Calculated properties

Within HSE06 hybrid DFT, Fe on Hf's site in HfS2 (R-3m) is found to have a transition level above valence band (0/-1) of 0.20 eV, a transition level below conduction band (0/-1) of 1.58 eV, a transition level above valence band (-1/-2) of 1.41 eV and a transition level below conduction band (-1/-2) of 0.37 eV. The point defect V_Mg in La3MgAlS7 (P63, #173) was studied in DD-RSH-CAM, where its transition level above valence band (0/-2) equals 1.02 eV and its transition level below conduction band (0/-2) equals 2.73 eV. Within DD-RSH-CAM, Si on Al's site in CuAlSnSe4 (I-4) (remark: further charges may be stable) is found to have a transition level above valence band (+1/-1) of 1.77 eV and a transition level below conduction band (+1/-1) of 0.21 eV. Within HSE06 hybrid DFT, Er on Pb's site in rock-salt PbSe (Fm-3m) (remark: further charges may be stable; 4f levels left out) is found to have a transition level above valence band (+1/0) of 0.72 eV and a transition level below conduction band (+1/0) of 0.00 eV. The point defect V_O in Na2PdP2O7 (C2/c, #15) (site 8f at 0.11 0.22 0.01) was studied in DD-RSH-CAM (remark: further charges may be stable), where its transition level above valence band (+1/0) equals 1.20 eV and its transition level below conduction band (+1/0) equals 5.80 eV. Within HSE06 hybrid DFT, interstitial H in KInBr3 (P-3) (remark: further charges may be stable) is found to have a transition level above valence band (+1/-1) of 2.38 eV and a transition level below conduction band (+1/-1) of 0.95 eV. Within PBE0, Be_Ga–Ti_Ga in β-gallium oxide (remark: the host may rearrange around Be_Ga–Ti_Ga(+2)) is found to have a transition level above valence band (+2/+1) of 0.68 eV. The point defect P_N in Ca3VN3 (Cmcm, #63) (site 8g at 0.19 0.62 0.25) was studied in r²SCAN with HSE06 band edges, where its transition level above valence band (+1/0) equals 0.22 eV, its transition level below conduction band (+1/0) equals 1.66 eV, its transition level above valence band (0/-1) equals 1.71 eV and its transition level below conduction band (0/-1) equals 0.17 eV. Mg_Hf–Y_Hf in o-hafnium oxide (Pca21, #29) was studied in HSE06 hybrid DFT, where its transition level above valence band (0/-1) equals 0.92 eV, its transition level below conduction band (0/-1) equals 5.16 eV, its transition level above valence band (-1/-3) equals 1.63 eV and its transition level below conduction band (-1/-3) equals 4.45 eV. The point defect N_Te in α-arsenic telluride (site 4i at 0.13 0 0.97) was studied in HSE06 hybrid DFT, where its transition level above valence band (0/-1) equals 0.00 eV and its transition level below conduction band (0/-1) equals 0.76 eV. Sb on Si's site in FeSi2 (Cmce) (site 16g at 0.13 0.23 0.45) was studied in r²SCAN with HSE06 band edges (remark: further charges may be stable), where its transition level above valence band (+1/0) equals 1.36 eV and its transition level below conduction band (+1/0) equals 0.24 eV. The point defect Ti_Ta in AgCu2TaSe4 (P-42m, #111) was studied in r²SCAN+rVV10 with HSE06 band edges, where its transition level above valence band (0/-1) equals 0.25 eV and its transition level below conduction band (0/-1) equals 2.06 eV. Within HSE06 hybrid DFT, the point defect Si_Sb in rosiaite-type calcium metaantimonate is found to have a transition level above valence band (0/-1) of 1.51 eV and a transition level below conduction band (0/-1) of 3.27 eV. The point defect Ge_As in SbAs3Se6 (P21/m, #11) (site 2e at 0.91 0.25 0.15) was studied in r²SCAN+rVV10 with HSE06 band edges, where its transition level above valence band (0/-1) equals 0.04 eV and its transition level below conduction band (0/-1) equals 0.91 eV. The point defect H_i in Hg4BeSe5 (I-4, #82) was studied in DD-RSH-CAM, where its transition level above valence band (+1/0) equals 0.77 eV and its transition level below conduction band (+1/0) equals 0.00 eV. As vacancy in Ca3AsCl3 (Pm-3m) was studied in r²SCAN+rVV10 with HSE06 band edges (remark: further charges may be stable), where its transition level above valence band (+2/+1) equals 0.49 eV and its transition level below conduction band (+2/+1) equals 2.24 eV.